According to DFT-LDA, (La, Al) co-substituted perovskite SrTiO3 (1 La on Sr sites and 1 Al on Ti sites per 4 formula units) (lowest arrangement found, (110) film clamped to the lattice of SrRuO3, space group P1, pseudocubic axes a ≤ b, single domain at 0 K and fixed strain) (remark: the same calculation in r2SCAN+rVV10 missed its lab check; functionals disagree on how polar it is; for one orientation of the dopants; the cell is polar, so this may be a frozen ferroelectric's response; omits the quantum motion that keeps real SrTiO3 non-polar) has a mean static permittivity of 116, a static permittivity normal to the film of 124, a static permittivity along a of 97.0, a static permittivity along b of 190 and a static permittivity along c of 61.8.

At the r²SCAN level, a Te-vacancy complex in c-Si (spin magnetic moments of 1 and 2 μB in charge states +1 and 0, respectively) (remark: the spin is unsure) shows a mass-weighted displacement ΔQ between the charge states (+1/0) of 3.13 amu^½ Å and a largest displacement of an atom between the charge states (+1/0) of 0.23 Å.

According to HSE06 on r²SCAN geometries, an O atom (bonded to 1 In and 2 Zn; 2.77 Å from the defect) at interstitial H (charge -1; as H on metal; nearest metals Zn at 1.8 Å, Zn at 2.0 Å, Ga at 2.0 Å, Ga at 2.8 Å and Zn at 3.1 Å) in a-InGaZnO4 obtained at a quenching rate of 3 K ps⁻¹ (remark: such values missed their lab check; a learned potential made the glass; usually not the lowest form at this charge) has a quadrupole coupling C_Q of ¹⁷O of 1.33 MHz.

At the r²SCAN+rVV10 level, the reaction Ru(EtCp)2 → C14H17Ru* + H* (by C-H scission; Ru(EtCp)2 = bis(ethylcyclopentadienyl)ruthenium) at a full inhibitor layer of ethanol (bound by EtOH → C2H5O* + ½ H2; 5.7 per nm²) on pristine Ru(0001) (1.57 nm² supercell) (remark: not checked against measurements; the inhibitors move aside, over an unknown barrier) shows a transition-state energy (relative to the separated reactants) of 0.94 eV, an activation barrier (from the adsorbed state) of 1.59 eV, a shift of the transition-state energy by the inhibitor (inhibited less uninhibited surface, each at its best site) of 3.23 eV and a reaction energy (from the separated reactants to the adsorbed products) of -0.08 eV.

According to r²SCAN, F on O's site in α-quartz SiO2 (P3221) has a distance from the F atom to its nearest neighbour, Si (charge -1) of 1.71 Å and a displacement of the F atom from the lattice site (charge -1) of 1.40 Å.

According to PBEsol ΔSCF on HSE06 geometries, an O atom (bonded to 2 Hf at 1.91 to 1.92 Å with an angle of 146°; 2.7 Å into the amorphous HfO2 from the interface) in a stack of amorphous HfO2 on an amorphous SiO2 substrate (structural model 2) (remark: atoms' shifts narrowly missed their lab check; one small model of the interface) has a core-level O 1s binding-energy shift (relative to the mean line inside the amorphous HfO2) of -0.35 eV, an initial-state part of the O 1s shift (relative to the mean line inside the amorphous HfO2) of -0.44 eV and a final-state (screening) part of the O 1s shift (relative to the mean line inside the amorphous HfO2) of 0.09 eV.

At the r²SCAN+rVV10//rev-vdW-DF2 level, the reaction Al(CH3)2Br* → Al(CH3)2* + Br* on W(110) (remark: the same calculation in rev-vdW-DF2 missed its lab check; no saddle was found on the path; a reactant or product has no intact minimum) shows an energy of the proposed path's top relative to the gas-phase reactant of -2.84 eV.

At the r²SCAN+rVV10//rev-vdW-DF2 level, the dissociation of adsorbed Mo(CH2CHCH2)2 into adsorbed Mo(CH2CHCH2)(CH2CHCH) and H on Mo(110) (remark: this method puts whole depositions too far uphill) shows a reaction energy (each species adsorbed separately) of -0.04 eV.

According to RPBE on r²SCAN geometries, substitutional Ag on the N site in Ti2N (P42/mnm, no. 136) (remark: not checked against measurements) has a solution energy (against bulk Ag and N2) of 8.34 eV.

According to PBEsol + transition-state theory with r²SCAN vibrations, interstitial Ca in CaSi (Cmcm, no. 63) (remark: the same calculation in r2SCAN missed its lab check on diffusion in compounds) has a log10 of the defect's own diffusion coefficient in cm²/s at 300 °C (along c) of -11.4.

According to transition-state theory with Eckart tunneling on PW6B95-D3(BJ)//ωB97X-D3(BJ), the gas-phase reaction Hf(CH3O)(MeCp)2(CH3) + cyclo[NHSiH2NHSiH2] → Hf(NHSiH2NHSiH2OCH3)(MeCp)2(CH3) (second reactant: a molecular model of a silazane ring of two Si; surface modeled: silicon nitride) (remark: not checked against measurements; a structure keeps a stray imaginary mode; overstated, as the saddle lies below the reactants) has a log10 of the rate constant in cm³ molecule⁻¹ s⁻¹ (100 °C, high-pressure limit) of -14.9, a log10 of the rate constant in cm³ molecule⁻¹ s⁻¹ (200 °C, high-pressure limit) of -15.3, a log10 of the rate constant in cm³ molecule⁻¹ s⁻¹ (300 °C, high-pressure limit) of -15.5 and a log10 of the rate constant in cm³ molecule⁻¹ s⁻¹ (400 °C, high-pressure limit) of -15.6.

According to r²SCAN, substitutional Mg on the Cu site at the (111) intrinsic stacking fault in Cu (Fm-3m, no. 225) (remark: not checked against measurements) has a segregation energy (on the site nearest the fault plane, negative if bound) of -0.045 eV.

According to RPBE//rev-vdW-DF2, dissociation of adsorbed AlH2F into AlH2* and F* on Al-terminated Al3Ta(110) (remark: the top lies below the separated reactants or products) has an activation barrier from the adsorbed reactant of 0.59 eV and an energy of the transition state relative to the gas-phase reactant of -0.98 eV.

At the r²SCAN ΔSCF on r²SCAN+rVV10 geometries level, an O atom (bonded to C and Si) of intact adsorbed (3-aminopropyl)triethoxysilane on hydroxylated monoclinic HfO2 (-111) facet with 2.3 terminal OH and 2.3 μ-OH groups per nm² (surface coverage 0.76 nm⁻²) (remark: not checked against measurements; partly dissociated, with a bond stretched by over 18%; a bond of the surface opens) shows a core-level O 1s binding-energy shift (relative to O bonded to C and Si in gaseous APTES) of -0.83 eV, an initial-state part of the O 1s shift (relative to O bonded to C and Si in gaseous APTES) of 0.31 eV and a final-state (screening) part of the O 1s shift (relative to O bonded to C and Si in gaseous APTES) of -1.14 eV.

According to r²SCAN, the halfway point of the 1/2[1-11](110) slip path in a random bcc W0.75Ta0.25 alloy (unsegregated) (remark: not checked against measurements) has a generalized stacking fault energy of 1848 mJ/m².

At the GGA-PBEsol level, Al-doped rutile TiO2 with 1 Al replacing Ti and 1 interstitial H per 16 formula units (most stable configuration found, cell and ions fully relaxed, P1 symmetry, ideal rutile axes (a ≤ b)) (remark: the same calculation in PBEsol on the r2SCAN+rVV10 structure missed its lab check; the rutile cell can't hold a distortion that may lower it) shows an optical permittivity along a of 6.71, an optical permittivity along b of 6.80 and an optical permittivity along c of 8.11.

At the transition-state theory on ωB97M-V//r²SCAN+rVV10 level, the reaction NH3 → NH2* + H* (dissociative adsorption) on uncovered (0001) face of alpha-phase Al2O3 (1.37 nm² surface cell) (remark: r2SCAN+rVV10 missed its lab check on barriers) shows a log10 of the rate constant of crossing the barrier in s⁻¹ (from the adsorbed state, 100 °C) of -0.4, a log10 of the rate constant of crossing the barrier in s⁻¹ (from the adsorbed state, 200 °C) of 2.0, a log10 of the rate constant of crossing the barrier in s⁻¹ (from the adsorbed state, 300 °C) of 3.7 and a log10 of the rate constant of crossing the barrier in s⁻¹ (from the adsorbed state, 400 °C) of 4.8.

According to RPBE on r²SCAN+rVV10 geometries, isolated Sb atom on suspended pristine single-layer h-BN (remark: the same calculation in r2SCAN+rVV10 missed its lab check) has a binding energy (at its deepest site, against the free atom, positive if bound) of -0.11 eV and an energy relative to the free atom (at the transition state for passing through) of 9.32 eV.

According to GGA-PBEsol, O_i in a TaN(001)/a-HfO2/TaN(001) stack with 4.8 extra O atoms/nm² (2.2 Å from the outermost atomic plane of the electrode at interface 1, 8.0×10¹³ cm⁻²) (remark: one site in one model) has a number of Bader electrons that the electrode gains from the defect of -1.02 and a Bader charge of the O atom of -1.19 e.

At the ωB97M-V//ωB97X-D3(BJ) level, gaseous ReOBr (name: bromooxorhenium) shows a Re 6s share of the extra electron's orbital in the relaxed anion of 60 %, a Re 5d share of the extra electron's orbital in the relaxed anion of 32 %, a O 2p share of the extra electron's orbital in the relaxed anion of 6 % and a root-mean-square radius of the extra electron's orbital in the relaxed anion of 1.8 Å.

At the ωB97X-D3(BJ) level, the bimolecular gas-phase exchange CuCl + AlH3 → CuH + AlH2Cl shows a Cu-H distance (new bond in the first product) of 1.49 Å, a Cu-H Mayer bond order (new bond in the first product) of 1.02, a Hirshfeld charge on the Cu in the first product of 0.20 e, a Al-Cl distance (new bond in the second product) of 2.10 Å, a Al-Cl Mayer bond order (new bond in the second product) of 1.18 and a Hirshfeld charge on the Al in the second product of 0.52 e.

At the ωB97M-V/SMD//B3LYP-D4 with 12 explicit outer waters level, the aqueous protolytic equilibrium [Zn(C6H5N3)(H2O)5]²⁺ ⇄ [Zn(C6H4N3)(H2O)5]⁺ + H⁺ (ligand, in any protonation state: benzotriazole) (remark: this method missed its lab check; the method's mean absolute error on like measurements is 1.6 log units) shows a pKa at 25 °C of 4.2 and a standard Gibbs energy of reaction at 25 °C of 24.0 kJ/mol.

At the PBE0-D3(BJ)//ωB97X-D3(BJ) level, the removal of NSi2H6 from gaseous SiH3(NSi2H6) to leave SiH3 (remark: not checked against measurements) shows a bond dissociation energy at 0 K of 4.45 eV.

At the r²SCAN+rVV10 level, P21/c Hf0.5Zr0.5O2 with 6.25% of the cations replaced by Si (epitaxially strained to the (001) plane of the polar phase at +3% biaxial strain, in its own lowest-energy orientation, single Hf15Zr15Si2O64 SQS) shows an effective coordination number of Si of 4.0, a mean bond length of Si of 1.670 Å, an effective coordination number of Hf of 6.4, a mean bond length of Hf of 2.125 Å, an effective coordination number of Zr of 6.4 and a mean bond length of Zr of 2.140 Å.